| formula | symmetry | case | functional | remark | result |
|---|---|---|---|---|---|
| one adsorbed Au atom on the bare (110) surface of GaAs | - | unreacted on the surface | GGA-PBEsol | the same calculation in r2SCAN+rVV10 missed its lab check | energy gain on adsorption of an isolated atom, E(slab) + E(free atom) − E(adatom/slab) 2.51 eV |
| (2×1)-reconstructed Si(100) surface with each dimer atom capped by one H | - | C atom (in C11H21O2; bonded to 3 H and C; one of 6 alike) of reacted 2,2,6,6-tetramethyl-3,5-heptanedione (enol) (turned into C11H21O2 (with H from the slab, on Si)), surface coverage 0.42 nm⁻² | r2SCAN on r2SCAN+rVV10 geometries | other products may be lower | Bader atomic charge q(C) in the electronic ground state 0.07 e; C Bader charge (core-hole state, incl. hole charge) -1.07 e; adsorbate's uptake of Bader electrons in response to core ionisation (overstates the charge transfer) 0.07; max–min spread in initial-state C 1s chemical shifts among like atoms 0.19 eV |
| amorphous Ga-Zn oxide (Ga:Zn = 5:1) | - | O atom (bonded to 1 Ga and 3 Zn; 2.28 Å from the defect) at interstitial H (charge +1; as a hydroxyl; nearest metals Ga at 2.5 Å, Ga at 2.5 Å, Zn at 2.5 Å, Zn at 2.5 Å and Ga at 2.6 Å) | HSE06 on r2SCAN geometries | such values missed their lab check; a learned potential made the glass; includes a lasting rearrangement of the glass | ¹⁷O C_Q -2.08 MHz |
| polar orthorhombic (Pca21) HfO₂ with Eu on 12.5% of the cation sites and compensating vacancies on 3.12% of the O sites | - | zero stress, one Hf₂₈Eu₄O₆₂ special quasirandom structure (SQS) | r2SCAN+rVV10 | not checked against measurements | lattice constant a 5.260 Å; b 5.068 Å; cell length c 5.123 Å |
| aqueous HF + SiF₃(OP(O)(OH)₂) reaction that gives SiF₄ + H₃PO₄ | - | 1 M undissociated species in pure water, implicit solvent only | ωB97M-V/C-PCM//B3LYP-D4 | checked against only a few measurements | ΔG of reaction (25 °C) -34.5 kJ mol⁻¹ |
| N2O adsorbed on Ru(0001) precovered with 7.9 CO per nm² | - | 1.02 nm² cell | rev-vdW-DF2 | this method missed its lab check on clean surfaces; an adsorbed state may be short-lived | change in E_ads with respect to the pristine surface (positive = less strongly bound) 0.36 eV |
| amorphous silicon oxycarbide with 9% C and no H (modelled as Si42C10O64) | - | one H2O molecule, at one cell's lowest site, centred 2.29 Å from the nearest atom of the undisturbed glass, closest contact O to Si 1.96 Å | rev-vdW-DF2 on r2SCAN+rVV10 geometries | not checked against measurements; the glass is a bond-switching model; for the intact gas, which may also react with the glass | E_sol (vs. free gas, < 0 if bound) -0.77 eV |
| Ir | Fm-3m | interstitial Cl, under 1 bar of Cl2, if no compound forms | PBEsol on rescaled r2SCAN geometries | not checked against measurements; the small cell strains the interstitial, raising its energy | log₁₀ c_eq (dissolved Cl atoms per host atom, T = 100 °C) -117.2; log₁₀ c_eq (dissolved Cl atoms per host atom, T = 400 °C) -67.3; log₁₀ c_eq (dissolved Cl atoms per host atom, T = 800 °C) -44.0 |
| gaseous bis(acetylacetonato)nickel (Ni(acac)2) | - | C atom (bonded to 3 H and C; one of 4 alike), isolated, in vacuum | PBEsol ΔSCF on r2SCAN+rVV10 geometries | its lab check passed, but lacked some of these elements | C 1s BE (vs. E_vac, one-point calibration to experiment) 290.53 eV; C 1s binding energy shift relative to C bonded to 4 H in gas-phase CH₄ -0.31 eV |
| N-doped amorphous In-Ga-O (one N_O, In:Ga = 3:1) | - | in place of an O atom that was bonded to four In atoms at 2.13, 2.21, 2.31 and 2.64 Å | HISS | a learned potential made the glass; not checked against measurements, and a related check on crystals missed; a single hole may be bound too weakly; one site in one model | effective electron correlation energy (U) 0.98 eV |
| reaction CH₂C(CH)CH* → CH₂C(C)CH* + H* on Ru/Si-terminated CsCl-type RuSi(110) | - | - | harmonic transition-state theory on r2SCAN+rVV10//rev-vdW-DF2 | the same calculation in rev-vdW-DF2 missed its lab check on barriers | lg(k_fwd/s⁻¹) at 200 °C 6.9; lg(k_fwd/s⁻¹) at 300 °C 8.0; lg(k_fwd/s⁻¹) at 400 °C 8.7; log10 of the reverse reaction rate per site in s⁻¹ at unit coverages and 300 °C 10.7 |
| a rearranged form of amorphous SiO2 with OH, after replacing 2.8 OH per nm² by Cl | - | 1.45 nm² cell | HSE06//r2SCAN+rVV10 | a rebuilt layer, which a real surface needn't reach; one patch of a glass that a learned potential made | vacuum potential energy step change from the unmodified surface, relative to the deep-slab potential 0.76 eV |